* K₂PtC₂ (P-3m1, no. 164), substitutional Co impurity at the Pt site, sublattice concentration 1/6: DFT (r2SCAN) total spin moment per cell 1.027 Bohr magnetons, largest local magnetic moment (spin contribution) 1.524 Bohr magnetons
* WTaS₃Se (P3m1, no. 156), neutral interstitial Ta, simulation box of 24 atoms: r²SCAN+D3(BJ) DOS near EF (about ±0.4 eV) 0.301 states/eV per atom